gaseous ZrFCl3, name: trichlorofluorozirconium | binary-encounter-Bethe (BEB) theory on G0W0 levels//ωB97X-D3(BJ) (remark: not checked against measurements) | total electron-impact ionization cross section at the peak: 14.8 Å² | E(σ_max) for electron-impact ionization: 76 eV
gaseous GeCp2, name: bis(cyclopentadienyl)germanium | binary-encounter-Bethe (BEB) theory on Hartree-Fock orbitals with an ωB97M-V threshold (remark: this method missed its lab check) | total electron-impact ionization cross section at the peak: 25.8 Å²